Calculated properties

We ran PBE on LaYGeO5 (Pc) and found that its arithmetic mean of the Voigt and Reuss shear moduli is 34.94 GPa, its polycrystalline Young's modulus (Hill) is 92.37 GPa and its VRH Poisson's ratio is 0.322.

We ran HSE06 on the (001) surface of Si (Ia-3) (10.0 Å film, hydrogen-capped) and found that its calculated direct gap Eg,dir is 0.945 eV. Experiment gives bulk Si (BC8, Ia-3) a band gap of 0.03 eV (direct).

When a Va_Se^{×} center (site 4 of 5) in W4Se5Te3 (Pm) (periodic cell with 24 atoms) is calculated with HSE06@PBE, the calculated width of the largest electronic gap close to EF is 0.983 eV and the calculated occupied-unoccupied gap is 0.983 eV.

When a Hf_Ta center in TaNbO5 (Pmc2_1) (1 of 4 replaced) is calculated with PBEsol, the maximum site-projected spin moment is 0.132 Bohr magnetons.

We ran PBE on the (11-20) face of HfZr2NbN4 (P-6m2) (7.7-Å-thick slab) (remark: doubtful: it includes the strain energy of another functional's geometry) and found that its surface energy σ is 2.55 J m⁻².

When a Va_P^{×} center in BaPd2PAs (P4/mmm) (pure-element reservoirs, 30-atom supercell) is calculated with MACE-MPA-0 (machine-learned potential), the energy of formation is 1.27 eV.

When a Br_S^{×} center (site 2 of 2) in a sheet of CoCrS2Br2 (periodic cell with 36 atoms) is calculated with PBE, the work function φ is 5.43 eV.

We ran PET-MAD-S 1.6 (machine-learned potential) on Ga4AlP5 (Imm2) and found that its atomic volume is 20.3 Å3/atom.

When the (100) face of NbNi3 (Pmmn) (6.4-Å-thick slab) is calculated with PBE, the work function φ is 4.68 eV.

When Ta2NbAl9 (C2/m) is calculated with PBE, the density of states within about 0.4 eV of the Fermi energy is 0.164 states/eV per atom.

We ran HSE06 on the (11-20) face of YInTeSe (R3m) (6.3-Å-thick slab) and found that its calculated direct gap Eg,dir is 1.859 eV.

When a sheet of PbI2 (Cmce) (2 layers) is calculated with LDA (remark: doubtful), the mh* (harmonic average over directions) is 1.121 m_e.